{"formula": "L21 GaCo2Fe", "case": "Sn_Ga, 1/8 substitution", "xc": "r²SCAN", "density of states within about 0.4 eV of the Fermi level [states/eV per atom]": 0.418, "spin polarisation near the Fermi level [%]": -13.82, "net spin moment of the cell [μB]": 41.75, "largest spin moment on one atom [μB]": 3.001}
{"formula": "MnCo2Al", "sg": "Fm-3m", "case": "Zr substituting for Co, 1 in 16", "xc": "r²SCAN", "remark": "doubtful: two programs disagree under PBEsol", "density of states within about 0.4 eV of the Fermi level [states/eV per atom]": 0.640}
{"formula": "GaIr16Nb4Y8Si11", "sg": "Imm2", "xc": "r2SCAN+D3(BJ)-ATM", "density of states within about 0.4 eV of the Fermi level [states/eV per atom]": 0.544}
{"formula": "In4Pt2SrBa", "sg": "P-1", "xc": "LDA", "density of states within about 0.4 eV of the Fermi level [states/eV per atom]": 0.425}
{"formula": "GaPd6Cr", "sg": "P4/mmm", "case": "Pt_Pd (next to 4 Cr and 8 Pd), 1/24 substitution", "xc": "GGA-PBEsol", "density of states within about 0.4 eV of the Fermi level [states/eV per atom]": 0.965, "spin polarisation near the Fermi level [%]": 40.96, "net spin moment of the cell [μB]": 9.424, "largest spin moment on one atom [μB]": 2.627}
{"formula": "C15 V2Ta", "case": "In_Ta, 1/8 substitution", "xc": "HSEsol", "density of states within about 0.4 eV of the Fermi level [states/eV per atom]": 0.691}
{"formula": "MnB", "sg": "I41/amd", "case": "Ni substituting for Mn, 1 in 16", "xc": "r²SCAN", "density of states within about 0.4 eV of the Fermi level [states/eV per atom]": 0.342, "spin polarisation near the Fermi level [%]": -9.87, "net spin moment of the cell [μB]": 32.71, "largest spin moment on one atom [μB]": 2.387}
{"formula": "Pt9Pd2Au", "sg": "P4/mmm", "case": "neutral Pd-on-Pt antisite (site 2 of 4), 24-atom cell", "xc": "rSCAN", "density of states within about 0.4 eV of the Fermi level [states/eV per atom]": 1.419}